Formula  Case  Functional  Remark  Initial-state Si 2p binding-energy shift caused by the defect (mean over 4 atoms 1.8 Å from the defect's centre) [eV]  Initial-state C 1s binding-energy shift caused by the defect (mean over 2 atoms 2.9 Å from the defect's centre, the lower in value of 2 sorts there) [eV]  Initial-state C 1s binding-energy shift caused by the defect (one atom 2.9 Å from the defect's centre, the higher in value of 2 sorts there) [eV]  Initial-state C 1s binding-energy shift caused by the defect (one atom 3.0 Å from the defect's centre) [eV]  Initial-state C 1s binding-energy shift caused by the defect (mean over 6 atoms 3.1 Å from the defect's centre) [eV]  Initial-state Si 2p binding-energy shift caused by the defect (one atom 3.1 Å from the defect's centre) [eV]
SiO2 on 4H-SiC(11-20)  C vacancy (charge 0; 6.9 Å into the 4H-SiC from the interface; nearest its centre are Si at 1.8 Å, Si at 1.8 Å and Si at 1.8 Å) in a stack  PBEsol on HSE06 geometries  atoms' shifts narrowly missed their lab check; one small model of the interface  0.18  0.42  0.46  0.43  -0.04  -0.02